When the (010) InSc<sub>2</sub>N<sub>3</sub> surface (Immm, #71) (9.1 Å slab) is calculated with PBEsol, the surface energy σ is 1.1 J m⁻².